First-principles data

1. scandium orthoniobate (ScNbO4) in I-4m2, tetragonal, (100) surface: r2SCAN surface energy σ 0.91 J/m^2
2. WTeI (210) surface in F-43m, cubic: r2SCAN+rVV10 surface energy σ 0.43 J/m^2
3. sodium vanadium trioxide (NaVO3) in R3c, rhombohedral, (01-15) surface: r2SCAN surface energy σ 0.58 J/m^2
4. PtOs3CaSb12 (11-20) surface in R-3, rhombohedral: r2SCAN (remark: may be polar) surface energy σ 1.11 J/m^2